Calculated properties

- TiW6 (R-3m), Sc substituting for Ti, 1 in 4: optPBE-vdW (remark: doubtful: it includes the strain energy of another functional's geometry) energy of substitution 1.01 eV
- Zr₃GeO₈ (I-42m, No. 121), Zr-site Cu (CuZr) (4-fold site), 1 in every 12 substituted: DFT-PBEsol energy of substitution 11.67 eV
- Mg₂MnO₃ (C2/m, No. 12), Mg-site Ca (CaMg), 1 in every 8 substituted: GAM (remark: doubtful: it includes the strain energy of another functional's geometry) energy of substitution 0.03 eV
- In₅AlN₅As (P3m1, No. 156), Al-site Ge (GeAl), 1 in every 4 substituted: PBEsol+D3(BJ) (remark: doubtful: it includes the strain energy of another functional's geometry) energy of substitution 2.81 eV
- ZnSnPSb (I212121), In substituting for Sn, 1 in 8: DFT (r2SCAN) energy of substitution -0.23 eV
- In₅Sn₃ (P4/mmm, No. 123), In-site Ag (AgIn) (site 1 of 3), 1 in every 20 substituted: PET-MAD-S 1.6 (machine-learned potential) energy of substitution 0.21 eV
- Cu2Sb-type MnAlGe (P4/nmm), Fe substituting for Ge, 1 in 8: DFT (r2SCAN) (remark: doubtful) energy of substitution 1.21 eV
- Nb₃Se₄ (P6₃/m, No. 176), Nb-site Rh (RhNb), 1 in every 12 substituted: PET-OMat-S (machine-learned potential) energy of substitution 1.64 eV